When Sc₄TiO₈ (C2/m) is calculated with MACE-MPA-0 (machine-learned potential), the compression modulus is 114 GPa.

When Al₂Ga₂N₂PAs (Fmm2) is calculated with SG4, the formation energy is -0.37 eV atom⁻¹.

We ran hybrid DFT (HSE06) on CdSnCl6 (R-3) and found that its formation energy is -1.03 eV atom⁻¹.

We ran hybrid DFT (HSE06) on CdHgMn₂Te₄ (P3m1) (remark: not the ground state; without LO-TO splitting) and found that its highest Γ-point phonon frequency is 190 1/cm.

When wurtzite CdSe (P63mc) (-1.5% uniaxial strain along [11-20]) is calculated with DFT (r2SCAN) (remark: without LO-TO splitting), the highest Γ-point phonon frequency is 185 1/cm.

When IrGe₂ (Pnnm) is calculated with DFT (LDA), the calculated bandgap is 0.00 eV.

We ran DFT (PBEsol) on BeMgSn2As4 (I-42m) (remark: doubtful: the gap is so narrow that the bands may be crossed or inverted) and found that its calculated direct gap E_g,dir is 0.158 eV.

When SrAgSn (P63/mmc) is calculated with rev-vdW-DF2 (remark: doubtful), the average DOS within approximately ±0.2 eV of the Fermi level is 0.730 states/eV per atom.

We ran hybrid DFT (HSE06) on FeCo3Pt2 (P2/m) (remark: doubtful; without LO-TO splitting) and found that its highest Γ-point phonon frequency is 277 1/cm.

When CdHg₂Te₃ (Cmc2₁) is calculated with DFT (r2SCAN), the formation energy is -0.31 eV atom⁻¹.

When WRuPtNi (Pmmm) is calculated with DFT (r2SCAN), the average DOS within approximately ±0.4 eV of the Fermi level is 0.809 states/eV per atom, the highest Γ-point phonon frequency of the simulation cell is 231.7 1/cm and the enthalpy of mixing ΔH_mix from the P4/mmm end members WRu₂Ni and WPt₂Ni is -70.70 meV/atom.

We ran DFT (r2SCAN) on ordered Sc₀.₅Al₀.₅N (P4̄m2) (-2% biaxial strain in the (001) plane) and found that its a-axis lattice constant is 3.196 Å, its unit-cell edge length c is 4.769 Å, its D_calc is 3.407 g/cm³, its mean nearest-neighbour distance is 1.958 Å, its shortest Sc–neighbor distance in the first coordination shell is 2.074 Å and its longest Sc–neighbour distance in the first coordination sphere is 2.074 Å.

When Ca₃La₃AlGa₂Si₃ (C2) is calculated with mBEEF, the average DOS within approximately ±0.4 eV of the Fermi level is 0.468 states/eV per atom.

We ran PET-MAD-S 1.6 (machine-learned potential) on PdPt₃S₄ (C2/m) and found that its formation energy is -0.25 eV atom⁻¹.

When Si2GeC (Cm) is calculated with DFT (LDA), the average DOS within approximately ±0.4 eV of the Fermi level is 0.073 states/eV per atom.

We ran DFT (PBEsol) on FeNi₃Al₄ (P4/mmm) (-1.2% biaxial strain in the (100) plane) and found that its average DOS within approximately ±0.2 eV of the Fermi level is 0.613 states/eV per atom, its energy relative to the unstrained structure is 2.577 meV/atom and its direction-averaged in-plane stress σ_ip (positive for tension) is -2.627 GPa.

We ran optB88-vdW on HfAg₅ (P4/mmm) (+1% biaxial strain in the (001) plane) and found that its average DOS within approximately ±0.2 eV of the Fermi level is 0.572 states/eV per atom and its direction-averaged in-plane stress σ_ip (positive for tension) is 0.775 GPa.

When Ag₃AsSe₄ (P4̄3m) (-0.8% biaxial strain in the (111) plane) is calculated with PBEsol+SOC (remark: doubtful), the average DOS within approximately ±0.2 eV of the Fermi level is 0.417 states/eV per atom.

When SnSiS₂Te₂ (P2₁) is calculated with BEEF-vdW, the formation energy is -0.31 eV atom⁻¹.

When In₃P₂As (C222) is calculated with DFT (LDA), the calculated bandgap is 0.22 eV.

We ran r2SCAN+D4 on Be₂CdZnSe₄ (R3m) and found that its CBM effective mass is 0.18 m_0.

We ran DFT (LDA) on NbVAu₂ (P4/mmm) (+0.75% biaxial strain in the (110) plane) and found that its average DOS within approximately ±0.2 eV of the Fermi level is 1.153 states/eV per atom and its mean Fermi speed is 3.389 10⁵ m/s.

We ran MACE-MPA-0 (machine-learned potential) on Ti₃Mo₂WGe₂Si (Amm2) and found that its average volume per atom is 15.6 Å^3/atom.

When Rb₂HgBr₃Cl (Cm) is calculated with DFT (r2SCAN), the calculated bandgap is 2.44 eV.

We ran DFT (PBEsol) on Li₂MgHgF₆ (R3) and found that its θ_D from the mean sound velocity is 317.1 K.

When KCdTlCl₆ (P312) is calculated with DFT (r2SCAN) (remark: without LO-TO splitting), the highest Γ-point phonon frequency is 248 1/cm.

When SrCdS2O8 (P-3m1) is calculated with DFT (r2SCAN) (remark: doubtful), the hole effective mass (harmonic mean over directions) is 2.686 m_0.

We ran r2SCAN+D3(BJ)-ATM on ZrTa (P4/nmm) and found that its average volume per atom is 20.3 Å^3/atom.

When Mo3Te2SSe3 (Cm) is calculated with HISS+SOC, the calculated bandgap is 1.31 eV.

When Mg₂LaTaO₆ (C2/m) is calculated with DFT (LDA), the average volume per atom is 13.0 Å^3/atom.

When Y4Zr2CN5 (C2/m) is calculated with DFT (PBEsol), the speed of sound (longitudinal, polycrystalline) is 7.718 km s⁻¹, the speed of sound (shear waves, polycrystal) is 4.689 km s⁻¹ and the θ_D from the mean sound velocity is 646.6 K.

We ran r2SCAN+D3(BJ) on Sr₂PtH₄ (I4/mmm) (-2% biaxial strain in the (001) plane) and found that its calculated direct gap E_g,dir is 1.448 eV.